Computed values

1. Bi2Br5Cl (Pm), (20-1) surface: r²SCAN+rVV10 surface formation energy 0.20 J/m2
2. Ta5Ir3O (P63/mcm), (10-10) surface: r2SCAN meta-GGA surface formation energy 2.39 J/m2
3. Sc3SiTe2(01-12) surface (P-3m1, no. 164): r2SCAN meta-GGA surface formation energy 0.59 J/m2
4. ZnWMoN4(0001) surface (R3m, no. 160): r2SCAN meta-GGA (remark: may be polar) surface formation energy 1.94 J/m2
5. LiRhCuSb (P4/nmm), (112) surface: DFT (PBEsol) surface formation energy 0.92 J/m2
6. Ir2InP(001) surface (Pmmn, no. 59): r2SCAN meta-GGA surface formation energy 1.33 J/m2
7. SiS2F12(01-18) surface (R-3, no. 148): r²SCAN+rVV10 surface formation energy 0.23 J/m2
8. KGa5N5H(0001) surface (P3m1, no. 156): r2SCAN meta-GGA (remark: may be polar) surface formation energy 0.64 J/m2
9. HgSb2(100) surface (Pna2_1, no. 33): r2SCAN meta-GGA surface formation energy 0.17 J/m2
10. MnCu3(221) surface (Pm-3m, no. 221): r2SCAN meta-GGA surface formation energy 1.64 J/m2
11. YTh4N5 (R-3m), (10-17) surface: r2SCAN meta-GGA surface formation energy 1.28 J/m2
12. HgZnGeS4(110) surface (I-4, no. 82): r2SCAN meta-GGA surface formation energy 0.52 J/m2
13. nitrogen(III) fluoride (NF3) (P6_3, no. 173), (0001) face: r²SCAN+rVV10 surface formation energy 0.09 J/m2
14. Cs2BeSnTe4 (Fddd), (001) surface: r²SCAN+rVV10 surface formation energy 0.14 J/m2
15. ordered CuGa0.6Al0.4Se1.8S0.2(103) surface (C2, no. 5): r2SCAN meta-GGA surface formation energy 0.46 J/m2
16. perovskite-type YRh3B(211) surface: r²SCAN+rVV10 surface formation energy 2.69 J/m2
17. FeCoSi2(10-11) surface (R3, no. 146): r2SCAN meta-GGA surface formation energy 2.35 J/m2
18. MgTeO4(010) surface (Cmmm, no. 65): r2SCAN meta-GGA surface formation energy 0.39 J/m2
19. Ti4Ag9C3(0001) surface (P-3m1, no. 164): r2SCAN meta-GGA surface formation energy 0.87 J/m2
20. KSr3Ta4O12(10-11) surface (P-6m2, no. 187): r2SCAN meta-GGA surface formation energy 0.82 J/m2
21. Pt5SiSb(112) surface (P4/mmm, no. 123): r2SCAN meta-GGA surface formation energy 1.30 J/m2
22. Heusler LiAg2Sn (Fm-3m), (331) surface: r2SCAN meta-GGA surface formation energy 0.74 J/m2
23. PdPb(11-22) surface (P6_3/mmc, no. 194): r2SCAN meta-GGA surface formation energy 0.73 J/m2
24. KGdS2(10-17) surface (R-3m, no. 166): r2SCAN meta-GGA surface formation energy 0.50 J/m2
25. Be3Si2O7 (R32), (11-20) surface: r2SCAN meta-GGA surface formation energy 0.71 J/m2
26. PdAgAu2(101) surface (P4/mmm, no. 123): r2SCAN meta-GGA surface formation energy 1.23 J/m2
27. CrThAsO6(11-20) surface (P-31c, no. 163): r²SCAN+U surface formation energy 1.42 J/m2
28. Sr2Pb(10-12) surface (P6_3/mmc, no. 194): r2SCAN meta-GGA (remark: perhaps lowered by a distortion) surface formation energy 0.61 J/m2
29. Ag2PtO3 (Cm), (010) surface: r2SCAN meta-GGA (remark: may be polar) surface formation energy 0.85 J/m2
30. Si2(CN2)N2(111) surface (Aea2, no. 41): r2SCAN meta-GGA (remark: may be polar) surface formation energy 1.72 J/m2
31. ordered Hg0.5Zn0.5S(001) surface (I-42d, no. 122): r2SCAN meta-GGA surface formation energy 0.45 J/m2
32. Ra2Pb(100) surface (Pnma, no. 62): r2SCAN meta-GGA surface formation energy 0.42 J/m2